Relaxed structures from a DFT study of these cases:
- Si3H8 adsorbed on amorphous HfO2 with 6.7 OH per nm²
- the reaction O-H* + Si3H8 → O-SiH(SiH3)2* + H2 on amorphous HfO2 with 6.7 OH per nm²
- the reaction Si3H8 → SiH2(SiH3)* + SiH3* on amorphous HfO2 with 6.7 OH per nm²
- the reaction O-H* + Si3H8 → O-SiH2(SiH3)* + SiH4 on amorphous HfO2 with 6.7 OH per nm²
- the reaction Si3H8 → SiH(SiH3)2* + H* on amorphous HfO2 with 6.7 OH per nm²

They can include metastable forms and reference structures, such as a clean host or a free molecule. Learned potentials proposed many of the starting structures, and made any amorphous part.

A slab (H18Hf28O63Si2), relaxed in r2SCAN+rVV10 with the first 49 atoms held:
111
Lattice="11.0452 0 0 -0.3012 10.8186 0 0 0 35" pbc="T T F"
H 3.936 6.808 6
O 4.147 7.473 6.655
H 0.503 1.544 7.021
H 2.618 3.776 7.005
O 1.034 0.885 7.479
O 1.971 3.436 7.627
H 6.892 8.544 7.691
O 1.544 9.102 7.869
O 9.528 8.735 8.066
Hf 3.057 7.979 8.209
H 4.377 10.627 8.22
O 2.018 6.307 8.3
O 4.565 9.685 8.311
O 6.901 8.257 8.61
Hf -0.088 9.996 8.559
O 10.165 4.413 8.75
Hf 2.333 1.742 8.914
O 4.261 1.958 8.916
Hf 1.026 4.792 8.981
H 6.879 6.044 8.958
O 9.872 0.572 9.287
O 6.962 5.309 9.578
O 7.571 2.533 9.751
Hf 8.725 8.243 9.782
O 1.72 0.124 9.932
Hf 5.617 9.168 10.042
O 1.548 3.061 10.13
Hf 8.717 4.309 10.109
O 3.958 7.954 10.117
Hf 5.618 2.347 10.356
O 9.403 6.454 10.389
O 10.53 9.066 10.431
O 5.564 0.263 10.567
Hf 8.797 1.012 10.78
O 7.66 9.826 10.836
O 0.983 5.385 10.872
O 5.046 4.194 10.951
O 6.887 7.56 10.973
O 9.74 2.813 11.216
Hf 6.206 5.764 11.69
O 1.466 8.172 11.661
Hf 0.733 10.249 11.7
Hf -0.152 6.857 11.828
Hf 0.517 3.438 11.92
O 7.726 4.499 11.956
O 4.279 2.079 12.061
O 6.846 1.814 12.203
Hf 3.387 7.977 12.179
O 5.192 9.052 12.168
O 9.967 0.175 12.255
O 0.995 1.486 12.343
O 4.176 6.119 12.337
Hf 5.159 0.298 12.635
O 10.285 5.041 12.586
O 2.792 10.188 12.552
Hf 4.033 3.98 12.798
O 9.406 8.104 12.814
Hf 7.383 8.683 12.755
O 2.077 3.951 13.151
O 6.76 6.874 13.459
O 6.709 10.458 13.488
Hf 7.478 3.139 13.59
O 5.796 4.293 13.598
O 0.448 9.909 13.728
O 0.404 6.864 13.909
Hf 10.784 1.068 13.983
O -0.067 3.156 14.201
O 3.009 8.12 14.248
O 8.855 1.74 14.275
O 4.465 0.085 14.537
Hf 10.25 5.149 14.569
O 8.292 4.716 14.819
Hf 10.16 8.612 14.765
Hf 2.25 10.089 14.759
H 5.71 5.007 14.876
O 7.898 8.735 14.89
O 6.54 1.881 15.033
O 3.881 2.842 15.034
Hf 7.894 0.149 15.146
O 1.555 1.231 15.075
Hf 1.87 3.332 15.128
O 3.213 5.25 15.054
Hf 7.482 6.637 15.374
Hf 1.917 6.808 15.372
O 9.605 10.526 15.365
O 9.514 6.832 15.608
O 0.756 5.029 15.813
O 5.817 5.447 15.794
O 0.983 8.639 15.859
Hf 4.877 1.412 16.006
O 6.525 0.037 16.744
O 3.104 10.758 16.703
Hf 4.189 4.798 16.861
O 2.425 3.562 17.201
O 2.874 6.501 17.221
H 6.042 10.029 17.206
O 7.179 7.267 17.281
H 2.781 0.073 17.423
O 5.043 2.896 17.495
H 1.717 4.073 17.613
H 8.908 9.14 17.676
H 2.981 6.994 18.036
H 5.631 3.027 18.243
H 10.851 6.18 18.263
Si 8.191 7.997 18.329
H 5.748 6.203 18.371
O 5.071 5.519 18.463
Si 9.804 6.562 19.249
H 7.391 8.599 19.439
H 9.172 5.313 19.754
H 10.473 7.234 20.397

A slab (H18Hf28O63Si2), relaxed in r2SCAN+rVV10 with the first 49 atoms held:
111
Lattice="11.0452 0 0 -0.3012 10.8186 0 0 0 35" pbc="T T F"
H 3.936 6.808 6
O 4.146 7.474 6.655
H 0.503 1.544 7.021
H 2.618 3.776 7.005
O 1.034 0.885 7.479
O 1.971 3.436 7.627
H 6.892 8.544 7.691
O 1.544 9.102 7.87
O 9.528 8.735 8.066
Hf 3.057 7.979 8.209
H 4.377 10.627 8.22
O 2.018 6.307 8.3
O 4.565 9.685 8.312
O 6.901 8.256 8.61
Hf -0.088 9.996 8.558
O 10.165 4.413 8.75
Hf 2.333 1.742 8.914
O 4.261 1.958 8.916
Hf 1.026 4.792 8.981
H 6.879 6.044 8.958
O 9.872 0.572 9.287
O 6.962 5.309 9.578
O 7.57 2.533 9.751
Hf 8.725 8.243 9.782
O 1.72 0.124 9.932
Hf 5.617 9.168 10.042
O 1.548 3.061 10.13
Hf 8.717 4.309 10.109
O 3.958 7.954 10.117
Hf 5.618 2.347 10.356
O 9.403 6.454 10.39
O 10.53 9.066 10.431
O 5.564 0.263 10.567
Hf 8.797 1.012 10.78
O 7.66 9.826 10.836
O 0.983 5.385 10.872
O 5.046 4.194 10.951
O 6.887 7.56 10.973
O 9.74 2.813 11.216
Hf 6.206 5.764 11.69
O 1.466 8.172 11.661
Hf 0.732 10.249 11.7
Hf -0.152 6.857 11.828
Hf 0.517 3.438 11.92
O 7.726 4.499 11.956
O 4.279 2.08 12.061
O 6.846 1.814 12.203
Hf 3.387 7.977 12.179
O 5.192 9.052 12.168
O 9.96 0.169 12.262
O 0.987 1.482 12.342
O 4.174 6.116 12.334
O 2.793 10.184 12.549
Hf 5.155 0.298 12.636
O 10.291 5.039 12.592
Hf 7.382 8.69 12.749
Hf 4.033 3.99 12.787
O 9.408 8.097 12.799
O 2.084 3.92 13.153
O 6.746 6.881 13.464
O 6.701 10.46 13.483
Hf 7.476 3.133 13.599
O 5.787 4.278 13.607
O 0.448 9.907 13.727
O 0.398 6.866 13.913
Hf 10.788 1.066 13.988
O -0.067 3.156 14.214
O 3.014 8.115 14.242
O 8.86 1.737 14.271
O 4.453 0.103 14.535
Hf 10.242 5.15 14.576
O 8.285 4.719 14.812
Hf 10.16 8.604 14.751
Hf 2.248 10.087 14.761
H 5.728 4.965 14.909
O 7.92 8.749 14.854
O 6.548 1.871 15.049
O 3.205 5.229 15.046
Hf 7.904 0.141 15.138
O 1.565 1.227 15.069
O 3.892 2.854 15.145
Hf 1.868 3.333 15.142
Hf 7.461 6.651 15.372
Hf 1.926 6.804 15.371
O 9.616 10.519 15.385
O 9.495 6.836 15.616
O 0.754 5.041 15.817
O 5.832 5.405 15.826
O 0.988 8.632 15.857
Hf 4.9 1.376 16.039
O 3.108 10.726 16.706
O 6.239 10.794 16.727
Hf 4.187 4.725 16.848
H 6.092 9.928 17.126
O 2.386 3.56 17.216
O 2.955 6.507 17.187
O 7.046 7.433 17.18
H 2.791 0.024 17.434
O 5.045 2.834 17.534
H 1.693 4.084 17.635
H 2.929 6.946 18.039
H 9.518 4.987 18.117
H -0.085 6.921 18.238
H 5.5 2.991 18.366
O 4.924 5.261 18.601
Si 7.819 7.65 18.588
Si 9.734 6.294 18.8
H 8.212 9.084 18.755
H 5.22 6.107 18.938
H 6.899 7.343 19.727
H 9.996 6.009 20.239

A slab (H20Hf28O63Si3), relaxed in r2SCAN+rVV10 with the first 49 atoms held:
114
Lattice="11.0452 0 0 -0.3012 10.8186 0 0 0 35" pbc="T T F"
H 3.936 6.808 6
O 4.146 7.474 6.655
H 0.503 1.544 7.021
H 2.618 3.776 7.006
O 1.034 0.885 7.479
O 1.971 3.436 7.627
H 6.892 8.544 7.691
O 1.544 9.102 7.87
O 9.528 8.735 8.066
Hf 3.057 7.979 8.209
H 4.377 10.627 8.22
O 2.018 6.307 8.3
O 4.565 9.685 8.312
O 6.901 8.256 8.61
Hf -0.088 9.996 8.558
O 10.165 4.413 8.75
Hf 2.333 1.742 8.914
O 4.261 1.958 8.916
Hf 1.026 4.792 8.981
H 6.879 6.044 8.958
O 9.872 0.572 9.287
O 6.962 5.309 9.578
O 7.57 2.533 9.751
Hf 8.725 8.243 9.782
O 1.72 0.124 9.932
Hf 5.617 9.168 10.042
O 1.548 3.061 10.13
Hf 8.717 4.309 10.109
O 3.958 7.954 10.117
Hf 5.618 2.347 10.356
O 9.403 6.454 10.39
O 10.53 9.066 10.431
O 5.564 0.263 10.567
Hf 8.797 1.012 10.78
O 7.66 9.826 10.836
O 0.983 5.385 10.872
O 5.046 4.194 10.951
O 6.887 7.56 10.973
O 9.74 2.813 11.216
Hf 6.206 5.764 11.69
O 1.466 8.172 11.661
Hf 0.732 10.249 11.7
Hf -0.152 6.857 11.828
Hf 0.517 3.438 11.92
O 7.726 4.499 11.956
O 4.279 2.08 12.061
O 6.846 1.814 12.203
Hf 3.387 7.977 12.179
O 5.192 9.052 12.168
O 9.955 0.164 12.264
O 0.98 1.477 12.338
O 4.175 6.113 12.33
O 2.796 10.174 12.547
Hf 5.155 0.301 12.634
O 10.297 5.037 12.592
Hf 7.383 8.698 12.747
Hf 4.027 4.005 12.766
O 9.406 8.093 12.785
O 2.09 3.869 13.163
O 6.738 6.882 13.474
O 6.688 10.46 13.49
Hf 7.475 3.124 13.614
O 5.767 4.241 13.622
O 0.45 9.904 13.727
O 0.395 6.868 13.913
Hf 10.786 1.063 13.99
O -0.073 3.154 14.227
O 3.018 8.106 14.241
O 8.857 1.726 14.262
O 4.422 0.156 14.527
Hf 10.221 5.152 14.575
Hf 10.155 8.599 14.745
O 8.276 4.703 14.785
O 7.946 8.767 14.83
Hf 2.247 10.08 14.758
H 5.803 4.851 14.956
O 3.206 5.192 15.024
Hf 7.913 0.129 15.144
O 1.571 1.223 15.069
O 6.56 1.866 15.102
Hf 1.857 3.32 15.162
O 3.899 2.856 15.325
Hf 7.416 6.689 15.38
Hf 1.926 6.799 15.372
O 9.63 10.521 15.393
O 9.457 6.846 15.595
O 0.743 5.051 15.815
O 5.887 5.285 15.88
O 0.993 8.612 15.859
Hf 4.932 1.305 16.097
O 3.112 10.658 16.705
O 6.238 10.68 16.699
Hf 4.168 4.637 16.803
O 6.568 7.714 16.892
H 6.15 9.74 16.961
O 2.969 6.441 17.171
O 2.32 3.592 17.252
H 5.971 7.228 17.474
H 2.515 10.707 17.456
O 4.977 2.748 17.64
H 8.055 3.185 17.646
H 1.642 4.172 17.618
H 8.616 5.527 17.562
H 3.112 6.904 17.998
H 5.295 2.72 18.547
Si 8.158 4.429 18.458
O 4.959 5.416 18.516
H 9.233 4.236 19.472
Si 6.159 5.037 19.544
H 7.019 8.007 20.247
H 5.786 3.829 20.364
Si 6.597 6.807 21.016
H 5.386 7.16 21.804
H 7.685 6.44 21.959
